{"formula": "trigonal Mg6Si4C4O7", "sg": "#164", "case": "temperature: 300, grain: 20", "xc": "Boltzmann equation in r²SCAN", "orientation-averaged phonon thermal conductivity at 300 K from r²SCAN Boltzmann transport calculations [W/(m·K)]": 30.13, "minimum over directions of the lattice thermal conductivity κl at 300 K from r2SCAN Boltzmann transport [W/(m·K)]": 18.23, "ratio of largest to smallest principal lattice thermal conductivity at 300 K from the phonon Boltzmann equation at the r²SCAN level": 1.98, "average frequency-normalised phonon linewidth at 300 K (Boltzmann transport, r2SCAN) [%]": 0.70, "off-diagonal share of the lattice thermal conductivity at 300 K from r2SCAN Boltzmann transport [%]": 3.00, "direction-averaged κL (r2SCAN, 300 K, 20 nm grains) [W/(m·K)]": 13.3}
{"formula": "monoclinic SrTa2V2O11", "sg": "#9", "xc": "r2SCAN meta-GGA", "bulk modulus K [GPa]": 65}